| crystal | space group | case | functional | remark | defect formation energy [eV] |
|---|---|---|---|---|---|
| titanium platinum selenide TiPt3Se8 | P-3m1 | neutral selenium antisite on the platinum site (site 2 of 2), 36-atom simulation cell, with respect to the elemental phases | HSE06+D3(BJ) | doubtful: it includes the strain energy of another functional's geometry | 2.05 |
| FeNiB | Pmma | neutral B vacancy (next to 3 Fe and 6 Ni), 36-atom cell, from the pure elements | DFT (r2SCAN) | - | 1.36 |
| NbW4S8Se2 | Cm | neutral tungsten vacancy (next to 4 S and 2 Se), 30-atom simulation cell, with respect to the elemental phases | r2SCAN+rVV10 | - | 5.80 |
| Zn6S5Te | C2 | neutral zinc vacancy (site 2 of 3), 36-atom simulation cell, with respect to the elemental phases | PET-OMat-S (machine-learned potential) | - | 3.40 |
| tantalum ruthenium nickel silicide Ta2RuNiSi2 | R3m | neutral ruthenium vacancy, 24-atom simulation cell, with respect to the elemental phases | SCAN+rVV10 | doubtful: it includes the strain energy of another functional's geometry | 3.47 |
| lanthanum gold aluminum germanide La2AuAl6Ge4 | R-3m | neutral gold vacancy, 52-atom simulation cell, with respect to the elemental phases | DFT (r2SCAN) | - | 3.22 |
| Ti6Sn2O | P-3m1 | neutral O interstitial, 27-atom cell, from the pure elements | DFT (LDA) | doubtful: it includes the strain energy of another functional's geometry | -4.27 |
| InSbCl6 | P312 | neutral chlorine vacancy, 24-atom simulation cell, with respect to the elemental phases | SevenNet-l3i5+D3(BJ) (machine-learned potential) | - | 1.79 |
| Mg7In2Ga intermetallic | P3m1 | neutral magnesium vacancy (next to 4 In and 6 Mg), 70-atom simulation cell, with respect to the elemental phases | BEEF-vdW | doubtful: it includes the strain energy of another functional's geometry | 0.15 |
| Mg4Pd3In intermetallic | P4/mmm | neutral indium vacancy, 32-atom simulation cell, with respect to the elemental phases | PET-MAD-S 1.6 (machine-learned potential) | - | 0.71 |
| Sb2SeTe2 | P-1 | neutral selenium antisite on the tellurium site (site 3 of 3), 30-atom simulation cell, with respect to the elemental phases | rev-vdW-DF2 | doubtful: it includes the strain energy of another functional's geometry | -0.37 |
| tin aluminum oxide SnAl2O4 | Ama2 | neutral interstitial copper atom, 42-atom simulation cell, with respect to the elemental phases | r2SCAN+D3(BJ) | - | 3.18 |